First-principles data

formula  space group  case  theory  remark  result  experiment
Hf-Fe-Pt-Al compound HfFePtAl  F4̄3m, no. 216  (110) surface plane, 10.9 Å film  HSE  -  computed electronic band gap 0.00 eV  -
copper indium chromium selenide CuInCr₄Se₈  I4̄m2, no. 119  Cl_Se (next to 3 Cr and 1 Cu), 1 in 16  r²SCAN  -  DOS within ~0.4 eV of EF 0.219 states/eV per atom; spin polarization around the Fermi energy 77.50 %; cell spin magnetic moment 24.58 μB; largest on-site spin moment 3.275 μB  -
rubidium lanthanum thallium bromide RbLaTl₂Br₆  R3, no. 146  -  DD-RSH-CAM  -  computed max. energy gap near EF 6.096 eV; computed energy separation between the highest filled and lowest empty states 6.096 eV  -
ordered MgSe₀.₅Te₀.₅  R3m, no. 160  (112̄0) surface plane, 15.3 Å film  r²SCAN  -  surface energy σ 0.40 J/m^2  -
Ag-Cu compound AgCu₂  I4/mmm, no. 139  (110) surface plane, 3.8 Å film  HSE  -  DOS within ~0.2 eV of EF 0.202 states/eV per atom  -
Pu2BiSb  P4/mmm  -  HSEsol  -  computed electronic band gap 0.00 eV  -
Cd8Zn8SeO15  R3m  -  vdW-DF-cx  -  largest on-site spin moment 0.000 μB  -
C1 Ge2 Si13  Cm, no. 8  As_Si (site 13 of 13), 1 in 39  GGA-PBEsol  -  DOS within ~0.4 eV of EF 0.085 states/eV per atom  -
Cr3Ge  Pm-3n  Pb substituting for Ge, 1 in 8  r2SCAN+rVV10  -  energy of substitution 3.44 eV  -
indium gallium aluminum phosphide In₃GaAl₂P₆  Cm, no. 8  -  r²SCAN  -  lattice parameter a 17.55 Å; unit-cell parameter b 4.014 Å; length of lattice vector c 8.036 Å  -
tantalum oxide Ta₂O₅  Cmmm, no. 65  Ir_Ta, 1 in 8  rev-vdW-DF2  doubtful: the moment doesn't fit the electron count, so bands are partly filled on this k-mesh  computed max. energy gap near EF 1.164 eV; computed energy separation between the highest filled and lowest empty states 0.000 eV  undoped Ta2O5 (phase not stated): band gap = 4.2 eV (300 K)
Ti-Ir-Rh compound Ti₂Ir₃Rh₃  P6̄m2, no. 187  Ta_Ti (site 2 of 2), 1 in 6  GGA-PBEsol  -  energy of substitution 0.07 eV  -
chalcopyrite ZnSnAs₂  -  Fe_Zn, 1 in 8  SevenNet-0 (machine-learned potential)  -  energy of substitution 1.38 eV  -
Mg-Ag-Zn compound Mg₅AgZn₂  Fmmm, no. 69  -  AM05  -  DOS within ~0.4 eV of EF 0.315 states/eV per atom  -
titanium tantalum boride TiTaB₃  Cmcm, no. 63  -  PBEsol+DMFT  -  computed electronic band gap 0.00 eV  -
barium molybdenum fluoride BaMo₂F₈  Immm, no. 71  (010) surface plane, 8.3 Å film  HSE  not the ground state  net spin moment 0.55 μB/atom  -